DFT results

Au2Sr (No. 191), -1.5% biaxial strain in (0001), no Poisson relaxation / PBE+D3(BJ) / density of states within about 0.2 eV of the Fermi level 0.323 states/eV per atom / mean Fermi velocity 8.059 10⁵ m/s / energy relative to the unstrained cell 7.766 meV/atom / mean in-plane stress, positive in tension -3.455 GPa
CuIr (No. 221) / r²SCAN / density of states within about 0.2 eV of the Fermi level 1.739 states/eV per atom / mean Fermi velocity 3.184 10⁵ m/s / energy relative to the P-1 structure -141.9 meV/atom
RuRh (C2/m), +1.6% biaxial strain in the (100) plane / PBE / density of states within about 0.2 eV of the Fermi level 1.238 states/eV per atom / mean Fermi velocity 4.748 10⁵ m/s / energy relative to the unstrained cell 13.33 meV/atom / mean in-plane stress, positive in tension 9.437 GPa
ReWS2Se2 (No. 156) / rev-vdW-DF2 / density of states within about 0.2 eV of the Fermi level 0.497 states/eV per atom
In2NP (No. 187) / r²SCAN+rVV10 (remark: doubtful) / density of states within about 0.2 eV of the Fermi level 0.121 states/eV per atom
RuZrBa2O6 (No. 225), under 1.5 GPa pressure / PBEsol / density of states within about 0.2 eV of the Fermi level 0.255 states/eV per atom / spin polarisation near the Fermi level -86.72 % / largest spin moment on one atom 1.366 μB
L10 AgAu (P4/mmm), -1% uniaxial strain along [100] / PBEsol / density of states within about 0.2 eV of the Fermi level 0.274 states/eV per atom / mean Fermi velocity 12.53 10⁵ m/s / energy relative to the unstrained cell 0.202 meV/atom / uniaxial stress, positive in tension -0.722 GPa
Co7Ir3 (No. 156) / rev-vdW-DF2 / density of states within about 0.2 eV of the Fermi level 1.070 states/eV per atom / spin polarisation near the Fermi level -22.47 % / largest spin moment on one atom 1.645 μB